Simulation summary

In<sub>4</sub>SbSe<sub>3</sub> (I4/mmm) / DFT (r2SCAN) / density of electronic states g(E) within roughly 0.2 eV on either side of the Fermi level: 0.360 states/eV per atom
HfFe<sub>2</sub>Ge (Fm-3m) / DFT (PBEsol) / K<sub>0</sub>: 219 GPa
HfZr<sub>3</sub>O<sub>8</sub> (P422) / DFT (PBEsol) / strong optical absorption onset E<sub>onset</sub> at 10 μm⁻¹: 4.506 eV / R at 589 nm: 16.81 % / refractive index at 589 nm: 2.390 / absorption index k at 589 nm: 0.000 / refractive index at 193 nm: 2.666 / absorption index k at 193 nm: 0.881
HfZr<sub>2</sub>Ni<sub>4</sub>Ge<sub>4</sub> (Immm), [100] axis strained uniaxially by +0.5% / DFT (PBEsol) / mean atomic volume: 15 Å3/atom
NbFe4Rh (F-43m), spins up-up-down-down / DFT (r2SCAN) / density of electronic states g(E) within roughly 0.2 eV on either side of the Fermi level: 1.187 states/eV per atom / maximum site-projected spin moment: 2.361 μB
A15 Nb3Sn (Pm-3n), +2.4% uniaxial strain along [001] / HISS / density of electronic states g(E) within roughly 0.2 eV on either side of the Fermi level: 0.767 states/eV per atom / energy relative to the unstrained structure: -1.299 meV/atom / applied uniaxial stress (σ > 0 for tension): 2.870 GPa
TlSeO2F (P21/m) / SevenNet-0 (machine-learned potential) / formation energy: -1.2 eV atom⁻¹
Hf<sub>4</sub>GaO<sub>8</sub> (F-43m), -1% (001) biaxial strain / vdW-DF3-opt2 / density of electronic states g(E) within roughly 0.4 eV on either side of the Fermi level: 0.228 states/eV per atom